Ba1 Na1 P1 S4 (P2₁/m, No. 11) by r²SCAN+rVV10 → electron mass (along b) 0.58 m_e, electron mass (at 17° from [10−1]) 0.67 m_e, electron mass (at 2° from [101]) 3.4 m_e
chromium cobalt silicide CrCoSi (Pnma, No. 62) by r2SCAN meta-GGA → bulk over shear modulus 1.35, longitudinal sound speed 7.22 km/s, transverse sound speed 4.41 km/s, mean sound speed 4.87 km/s, Debye temperature 634 K, minimum lattice thermal conductivity 1.7 W/(m K)